| Formula | System | Theory | Remark | Result |
|---|---|---|---|---|
| H/Ge(111) | reaction GaCH3(g) + H* → GaH(CH3)* (insertion in a surface bond) at a surface Ge atom, cell cross-section 1.25 nm² parallel to the surface | HSE06-D3(BJ)//r²SCAN+rVV10 with a CCSD(T) cluster correction | not checked against measurements | adsorption energy before reaction (negative if bound) -0.37 eV; reaction energy (from the separated reactants to the product) -1.40 eV |
| α-cristobalite SiO2(101) with 4.9 single silanols per nm² | reaction O-SiH3* + H2Se → O-SiH2(SeH)* + H2 (co-reactant's ligand exchange; following O-H* + SiH3(NiPr2) → O-SiH3* + HNiPr2; the grafted Si is bonded to one O of the surface), 1.63 nm² cell | rev-vdW-DF2//r²SCAN+rVV10 | not checked against measurements | adsorption energy before reaction (negative if bound) -0.38 eV; reaction energy (from the separated reactants to the separated products) -0.72 eV; reaction energy (from the separated reactants to the separated products, at the best site found) -0.82 eV; reaction energy (from the separated reactants to the adsorbed products, before desorption) -0.81 eV; desorption energy of the gaseous product 0.09 eV |
| otherwise hydrogen-covered silicon (001)-(2×1) surface | reaction Si(SiH3)4(g) → Si(SiH3)3* + SiH3* (dissociative adsorption) at neighbouring atoms of two dimers in one row (bare Si and bare Si), cell cross-section 2.36 nm² parallel to the surface | rev-vdW-DF2//r²SCAN+rVV10 | not checked against measurements | adsorption energy before reaction (negative if bound) -0.68 eV; reaction energy (from the separated reactants to the product) -2.84 eV |
| β-Si3N4(0001) with 6.0 NH2 and 6.0 NH per nm² | etch step (*N)2(*NH)TiF + HF(g) → (*N)2TiF2···*NH2 (HF adding across the Ti-N back bond (to *NH); Ti in place of the reacting Si atom), 1.50 nm² cell | rev-vdW-DF2//r²SCAN+rVV10 | not checked against measurements | adsorption energy before reaction (negative if bound) -0.70 eV; reaction energy (from the separated reactants to the product) -0.88 eV |